Computed values

[LDA] rock-salt ZnO (Fm-3m) (remark: doubtful): harmonic mean of the directional hole effective masses = 0.732 m0; vs experimental value: ZnO (wurtzite, P63mc): hole mass 0.59 m_e
[PBE] AlGa5In2N8 (P3m1): harmonic mean of the directional hole effective masses = 0.543 m0
[PBEsol] AlY3O6 (Cm), -1.2% (001) biaxial strain (remark: doubtful): harmonic mean of the directional hole effective masses = 3.106 m0
[PBE] TaNbO5 (P21/m), +0.8% biaxial strain in the (001) plane: harmonic mean of the directional hole effective masses = 2.367 m0, strain energy per atom = 1.196 meV/atom, average in-plane normal stress (+ tensile, − compressive) = 1.918 GPa
[r2SCAN+D3(BJ)] GeSiP2O (Cc): harmonic mean of the directional hole effective masses = 0.668 m0
[LDA] ordered Ge0.2Si0.8C (R3m), +3% (0001) biaxial strain: harmonic mean of the directional hole effective masses = 0.553 m0
[PBE] ordered AlAs0.75Sb0.25 (R3m), under an applied pressure of 2 GPa: harmonic mean of the directional hole effective masses = 0.258 m0
[PBEsol] Al2GaN3 (C222), +2% (100) biaxial strain: harmonic mean of the directional hole effective masses = 0.571 m0, strain energy per atom = 6.658 meV/atom, average in-plane normal stress (+ tensile, − compressive) = 4.902 GPa
[PBEsol] InAl3P2As2 (Pmm2), -1.5% biaxial strain in the (010) plane: harmonic mean of the directional hole effective masses = 0.259 m0, strain energy per atom = 4.796 meV/atom, average in-plane normal stress (+ tensile, − compressive) = -2.238 GPa
[PBEsol] AlScYN3 (C2/m): harmonic mean of the directional hole effective masses = 0.392 m0, ΔE relative to the Imm2 configuration = -2.014 meV/atom
[PBE+D3(BJ)] ordered WSe1.25Te0.75 (Cm), +3.6% shear deformation between [100] and [010] (remark: doubtful): harmonic mean of the directional hole effective masses = 1.094 m0
[r2SCAN+rVV10] Sn3Sr2BaO9 (P4/mmm) (remark: doubtful): harmonic mean of the directional hole effective masses = 1.471 m0
[PBE] TiHfSr2O6 (Amm2) (remark: doubtful): harmonic mean of the directional hole effective masses = 1.443 m0
[LDA+SOC] Zn2GeSe3 (P3m1): harmonic mean of the directional hole effective masses = 0.461 m0
[r2SCAN] Zn2CaN2 (P-3m1): harmonic mean of the directional hole effective masses = 0.324 m0
[PW91] MgNaHCl2 (P2/m): harmonic mean of the directional hole effective masses = 1.820 m0